DFT results

formula, space group, theory, bulk modulus [GPa]
LiAlTe2, I-42d, r2SCAN, 30
CuScS2, P3m1, r2SCAN, 91
sillenite Bi12AlO20, -, r2SCAN+rVV10, 69
ordered K0.5Na0.5NbTe2, P21/m, r2SCAN+rVV10, 48